formula & system & theory & remark & core-level Ga 2p3/2 binding energy (from the vacuum level of the adsorbate-free surface, calibrated to one measured line) [eV] \\
\hline
pristine am-InGaZnO4 surface & Ga atom (in C2H6Ga; bonded to 2 C, and to 2 O of the surface) of reacted GaMe3 (split into C2H6Ga (on O) and CH3 (on Ga)), θ = 0.86 nm⁻² & HSE06 ΔSCF on r2SCAN+rVV10 geometries & its lab check passed, but had no case like this; one small patch, and a learned potential made the glass; its calibration, in a metal, may not carry over; other products may be lower & 1123.10 \\